Calculated properties

At the DFT-r2SCAN level, tetragonal LiBa2UO4N [P4/mmm, no. 123] shows a total magnetic moment per atom of 0.00 μB/atom. At the r2SCANh level, La3AgIn2Se8 [I-42d] shows a total magnetic moment per atom of 0.00 μB/atom. According to HSE06+D3, tetragonal barium magnesium cadmium arsenide (Ba3Mg4Cd2As6) [I4/mmm, no. 139] has a total magnetic moment per atom of 0.00 μB/atom. According to r2SCAN+rVV10, monoclinic Tl5SrTiVS8 [P2, no. 3] has a total magnetic moment per atom of 0.00 μB/atom.